Relaxed structures from a DFT study of the aqueous cleavage of the Si-Ge bond of Si(GeH3)(OH)2-GeH3 (a cluster model of SiGe) by HF; 2 further explicit waters

They can include metastable forms and fragments. Learned potentials proposed many of the starting structures.

The reactants' complex (1 F, 2 Ge, 13 H, 4 O and 1 Si atoms, singlet), relaxed in B3LYP-D4 in a continuum of water:
21
pbc="F F F"
O 2.001 0.033 -0.314
Si 0.554 0.593 -0.877
O -0.4 -0.667 -1.436
Ge -0.771 1.588 0.854
Ge 1.091 2.084 -2.67
F 1.948 -1.636 1.793
O -0.284 -2.127 2.499
O -1.848 -2.172 0.355
H 2.003 -0.566 0.469
H -0.107 -1.168 -2.215
H -0.718 0.776 2.164
H -0.252 3.009 1.158
H -2.247 1.705 0.417
H -0.192 2.733 -3.228
H 2.028 3.21 -2.187
H 1.791 1.333 -3.824
H 0.973 -1.843 2.101
H -0.898 -2.13 1.704
H -0.596 -1.4 3.063
H -1.385 -1.638 -0.332
H -2.691 -1.716 0.504

The products' complex (1 F, 2 Ge, 13 H, 4 O and 1 Si atoms, singlet), relaxed in B3LYP-D4 in a continuum of water:
21
pbc="F F F"
O -1.634 0.306 0.189
Si -0.735 0.944 1.383
O 0.41 -0.072 1.946
Ge 0.11 3.074 0.745
Ge 0.796 0.107 -2.443
F -1.705 1.203 2.67
O 1.048 -2.316 0.564
O -1.641 -2.333 -0.129
H -1.698 -0.687 0.077
H 0.679 -0.879 1.437
H 1.336 2.913 -0.171
H 0.534 3.879 1.99
H -0.964 3.88 -0.012
H 1.824 0.085 -3.59
H 1.537 0.042 -1.098
H -0.14 -1.105 -2.577
H 1.484 -3.024 1.065
H -0.021 1.407 -2.517
H 1.635 -2.128 -0.186
H -0.699 -2.495 0.108
H -2.156 -2.798 0.548

An intermediate (1 F, 2 Ge, 13 H, 4 O and 1 Si atoms, singlet), relaxed in B3LYP-D4 in a continuum of water:
21
pbc="F F F"
O -0.972 0.431 1.213
Si 0.502 0.714 0.351
O 0.684 -1.028 0.02
Ge 0.368 1.197 -1.999
Ge 2.522 0.878 1.649
F 0.255 2.461 0.636
O -2.736 -1.161 0.378
O -1.242 -2.281 -1.243
H -1.366 1.249 1.557
H 0.877 -1.574 0.798
H 1.485 2.175 -2.446
H 0.465 -0.027 -2.946
H -0.964 1.911 -2.348
H 2.358 1.75 2.921
H 3.664 1.543 0.836
H 3.086 -0.488 2.125
H -3.006 -1.782 1.078
H -2.185 -1.705 -0.365
H -2.033 -0.497 0.783
H -1.34 -1.929 -2.143
H -0.422 -1.836 -0.858

An intermediate (1 F, 2 Ge, 13 H, 4 O and 1 Si atoms, singlet), relaxed in B3LYP-D4 in a continuum of water:
21
pbc="F F F"
O 1.216 -0.297 -1.158
Si 1.12 -1.217 0.222
O -0.201 -0.703 1.018
Ge 3.071 -1.123 1.575
Ge -2.953 -0.543 -0.723
F 0.884 -2.742 -0.287
O -0.399 2.15 1.066
O -0.404 1.759 -1.417
H 1.946 -0.42 -1.788
H -0.444 2.023 -0.397
H 3.253 0.315 2.089
H 2.925 -2.084 2.767
H 4.296 -1.526 0.736
H -4.382 0.03 -0.311
H -3.502 -1.564 -1.817
H -2.683 0.629 -1.81
H -0.367 1.205 1.33
H -1.293 1.353 -1.62
H -1.23 2.497 1.429
H 0.252 0.992 -1.444
H -1.107 -0.735 0.541

An intermediate (1 F, 2 Ge, 13 H, 4 O and 1 Si atoms, singlet), relaxed in B3LYP-D4 in a continuum of water:
21
pbc="F F F"
O -0.555 -1.326 2.65
Si -0.822 -0.566 1.182
O 1.328 -0.548 1.192
Ge -0.677 1.825 1.088
Ge -0.77 -1.952 -0.776
F -2.528 -0.571 1.287
O 2.351 0.436 -1.038
O 0.231 1.254 -2.586
H -1.373 -1.584 3.103
H 1.72 -1.426 1.334
H -1.34 2.426 2.351
H 0.752 2.397 0.99
H -1.475 2.359 -0.125
H -1.496 -1.256 -1.953
H 0.644 -2.329 -1.267
H -1.539 -3.267 -0.503
H -0.338 1.852 -2.075
H 2.878 1.229 -0.856
H 1.746 -0.185 0.352
H 1.595 0.752 -1.594
H -0.331 0.481 -2.756
